Calculations on BaGa₂Se₂Te₂ (space group Cccm) with DFT-PBEsol yield an a of 6.511 angstrom, a b of 11.76 angstrom, a lattice parameter c of 11.48 angstrom, a calculated density of 5.212 g/cm^3 and an average nearest-neighbor distance of 2.626 angstrom.
With HISS, we obtain for CdBiI (cadmium bismuth iodide) (space group P2₁/m) a theoretical band gap E_g of 1.09 eV.